DFT results

crystal, case, functional, remark, mean length of the Sn atom's bonds to the host (in an adatom's place) [Å], mean length of the Sn atom's bonds to the host (in the top atomic layer (a site that bears an adatom)) [Å], "d_mean of the Sn–host bonds, Sn in the 3rd atomic layer [Å]", "mean host–Sn bond length, layer 5 [Å]"
"InN (0001) surface, 2×2, In adatoms, otherwise adsorbate-free", "neutral Sn atom on In's site, in-plane supercell area 1.30 nm²", r2SCAN+rVV10, the polar slab has an unscreened field, 2.82, 2.35, 2.08, 2.08